First-principles data

At the r2SCAN meta-GGA level, tetragonal CaMgCo2H6 (calcium magnesium cobalt hydride) in P4/mmm shows a volume per atom of 8.0 Å^3/atom.